{"compound": "Ba2AuP", "space_group": "Fm-3m, #225", "system": "ε_biax = -1.5% in the (111) plane", "method": "r2SCAN", "static relative permittivity": 32.2}
{"compound": "CaInSiH", "space_group": "P3m1, #156", "method": "PBEsol", "remark": "doubtful", "static relative permittivity": 29.7}
{"compound": "Ga4CO4", "space_group": "I-4, #82", "system": "+1.5% uniaxial strain parallel to [110]", "method": "PBEsol", "static relative permittivity": 8.4}
{"compound": "CaBiPO6", "space_group": "P312", "method": "PBEsol", "static relative permittivity": 12.9}
{"compound": "NaLi2SbBr6", "space_group": "R-3, #148", "method": "PBEsol", "static relative permittivity": 11.2}
{"compound": "In3PO7", "space_group": "R3m, #160", "method": "PBEsol", "static relative permittivity": 11.9}
{"compound": "CuAgB2S2Se2", "space_group": "C2, #5", "system": "+1.6% biaxial (010) strain at constant perpendicular cell length", "method": "r2SCAN", "static relative permittivity": 10.5}
{"compound": "AgGaSe2O8", "space_group": "C2/m, #12", "method": "r2SCAN+D4", "static relative permittivity": 8.6}